When AuMn<sub>2</sub>C [R-3m, No. 166] is calculated with r2SCAN+rVV10, the energy of formation is -0.17 eV per atom.
We ran r²SCAN on the (11-20) surface of rhombohedral MnCoLa<sub>2</sub>O<sub>6</sub> (10.9 Å thick film) and found that its largest spin moment on one atom is 2.752 μB.
When the (11-20) surface of LaAl2Ge2 [P-3m1] (6.4 Å film) is calculated with r²SCAN (remark: doubtful: it includes the strain energy of another functional's geometry), the surface energy is 0.93 J/m².
We ran r2SCAN+D3(BJ) on a two-dimensional (2D) nanosheet of YFBr<sub>2</sub> [P6<sub>3</sub>/mmc, No. 194] (number of layers: 2) and found that its electron affinity is 3.40 eV.
When the (110) surface of Al<sub>5</sub>Cu<sub>4</sub>Rh [P4/m, No. 83] (13.9 Å thick film) is calculated with HSE (remark: doubtful: it includes the strain energy of another functional's geometry), the surface energy is 1.55 J/m².
When a neutral Pb vacancy (next to 1 Se and 5 Te) in Pb2CdSeTe2 [C2/m] (36-atom cell, from the pure elements) is calculated with PET-OMat-S (machine-learned potential), the defect formation energy is 1.47 eV.
We ran r²SCAN on the (101) surface of CoW<sub>2</sub> [I4/mcm, No. 140] (7.4 Å thick film) (remark: doubtful: the cells may differ in a second way, such as a distortion that only some of them made, so their differences needn't come from the stated change) and found that its work function is 4.81 eV.
We ran SevenNet-l3i5 (machine-learned potential) on GaNi<sub>2</sub>Hf<sub>2</sub>Sb [I-42d, No. 122] and found that its elastic constant C44 is 30.38 GPa, its highest zone-centre vibration of the computed cell is 231.3 cm⁻¹, its Poisson's ratio (Hill average) is 0.370, its longitudinal speed of sound in a polycrystal is 4.338 km/s, its transverse speed of sound in a polycrystal is 1.970 km/s and its elastic Debye temperature is 250.9 K.
When Ba2MgCd [P4/mmm] is calculated with PET-OMat-S (machine-learned potential), the shear modulus (Hill average) is 11.34 GPa, the Young's modulus (Hill average) is 27.62 GPa, the highest zone-centre vibration of the computed cell is 151.3 cm⁻¹, the energy of mixing from BaMg and BaCd in the Pmma structure is 7.226 meV/atom, the Poisson's ratio (Hill average) is 0.218 and the longitudinal speed of sound in a polycrystal is 2.726 km/s.
We ran r²SCAN on the neutral v<sub>Pd</sub> defect (next to 8 Pd and 4 Sn) in SnPd<sub>6</sub>Cr [P4/mmm, No. 123] (vs. pure elements, 32 atoms/cell) and found that its defect formation energy is 0.85 eV.
When Ge substituting for Si (6-fold site) in ZrNi6Si4 [P-6m2] (25% Ge) is calculated with r²SCAN (remark: doubtful: the average over energy may be far from the value at the Fermi level itself, and can even change the other way), the density of states within about 0.4 eV of the Fermi level is 0.485 states/eV per atom.
We ran sX-LDA on the (11-20) surface of NaLiBe2As2 [P-3m1] (3.8 Å film) and found that its electron affinity is 2.70 eV.